{"formula": "Hf1 O4 Zr1", "sg": "Pc", "case": "Al_Hf–W_Hf pair, polar orthorhombic phase, Hf and Zr in alternate (001) planes, charge 0, spin 1/2, about C1 symmetry, nucleus: Al with 6 O at 1.89 to 2.13 Å, part of the defect, 3.76 Å from the atom with the most spin", "xc": "r2SCAN on HSE06 geometries", "remark": "the sign means little, as η is near 1", "quadrupole coupling eQVzz/h of ²⁷Al [MHz]": 2.72}
{"formula": "wurtzite AlN", "case": "Ga_Al–Zr_Al pair, charge 0, spin 1/2, about Cs symmetry, nucleus: Al with 4 N at 1.85 to 1.90 Å, 3.21 Å from the atom with the most spin, mean of 2 alike", "xc": "PBEsol on HSE06 geometries", "remark": "the sign means little, as η is near 1", "quadrupole coupling eQVzz/h of ²⁷Al [MHz]": 2.19}
{"formula": "alpha-Al₂O₃", "sg": "R3̄c", "case": "Zn_Al–Hᵢ pair, charge -1, spin 1/2, about C3 symmetry, nucleus: Al with 6 O at 1.86 to 1.98 Å, 2.79 Å from the atom with the most spin, mean of 6 alike", "xc": "HSE06", "remark": "this charge is never the stable one", "quadrupole coupling eQVzz/h of ²⁷Al [MHz]": -3.90, "field-gradient asymmetry η": 0.50, "net spin on the atom (in its Voronoi cell) [electrons]": -0.001}
{"formula": "β-Ga₂O₃", "case": "Al_Ga–Li_Ga pair, charge 0, spin 1, on the Ga site with 4 O at a mean 1.84 Å and the Ga site with 6 O at a mean 2.00 Å, about C1 symmetry, nucleus: Al with 6 O at 1.88 to 1.99 Å, part of the defect, 3.65 Å from the atom with the most spin", "xc": "HSE06", "quadrupole coupling eQVzz/h of ²⁷Al [MHz]": 2.68, "field-gradient asymmetry η": 0.62, "net spin on the atom (in its Voronoi cell) [electrons]": -0.006, "net s spin on the atom (in its PAW sphere) [electrons]": -0.002, "net p spin on the atom (in its PAW sphere) [electrons]": -0.004, "net d spin on the atom (in its PAW sphere) [electrons]": -0.001}
{"formula": "hexagonal BN", "case": "Al_B–B_N pair, at the measured lattice, charge +1, spin 1/2, about Cs symmetry, nucleus: Al with 3 N at 1.77 to 1.99 Å, part of the defect, 2.19 Å from the atom with the most spin", "xc": "DD-PBE0 on HSE06 geometries", "remark": "the sign means little, as η is near 1", "quadrupole coupling eQVzz/h of ²⁷Al [MHz]": 15.9}